Computed values

harmonic transition-state theory on r2SCAN+rVV10//rev-vdW-DF2 run on the reaction Al(CH3CH(CH2)CH3)2(Cp)* → Al(CH3CH(CH2)CH3)2* + (Cp)* on Al/Ni-terminated NiAl(110) (remark: the same calculation in rev-vdW-DF2 missed its lab check on barriers; no saddle, as the path falls straight to the products) finished: log10 of the forward rate constant in s⁻¹ (200 °C) = 13.0, log10 of the forward rate constant in s⁻¹ (300 °C) = 13.1, log10 of the forward rate constant in s⁻¹ (400 °C) = 13.1, log10 of the backward rate constant in s⁻¹ (300 °C, per site at unit coverages) = 5.3, log10 of the reaction probability per collision from the gas (300 °C) = 0.0
HSE06 on r2SCAN geometries run on amorphous In-Ga-Zn oxide (In:Ga:Zn = 1:3:2), Zn atom (neighbours O at 1.91, 2.00 and 2.04 Å; nearest metal In at 3.05 Å; 1.99 Å from the defect) at an O vacancy (charge +1; the missing O was bonded to 1 In and 2 Zn; nearest metals In at 2.0 Å, Zn at 2.0 Å, Zn at 2.5 Å, In at 3.4 Å and In at 3.4 Å) (remark: a learned potential made the glass; this form is never the stable one in HSE06) finished: net s spin on the atom (in its PAW sphere) = 0.031 electrons, net p spin on the atom (in its PAW sphere) = 0.029 electrons, net d spin on the atom (in its PAW sphere) = 0.007 electrons
r2SCAN run on amorphous Ga-Zn mixed oxide with a molar Ga-to-Zn ratio of 5:1, O atom (bonded to 3 Ga; 2.50 Å from the defect) at an O vacancy holding two H (charge 0; as two H on metals; the missing O was bonded to 3 Ga; nearest metals Ga at 1.6 Å, Ga at 2.0 Å, Ga at 2.1 Å, Ga at 3.5 Å and Ga at 3.5 Å) (remark: not checked against measurements; a learned potential made the glass; with the core hole its sign may differ) finished: initial-state O 1s binding-energy shift (relative to its element's mean in the defect-free film) = 0.11 eV, initial-state O 1s binding-energy shift (relative to the same atom without the defect) = -0.31 eV
PBEsol on rescaled r2SCAN geometries run on CoSi (space group P2_13, cubic), freestanding 2.41 nm thick membrane with (100) surface orientation, made, 44 atomic layers, both faces Co/Si-terminated and cut 0.87 Å above the next Co/Si layer (remark: functionals differ widely on its moments) finished: density of states at the Fermi level = 0.379 states/(eV atom)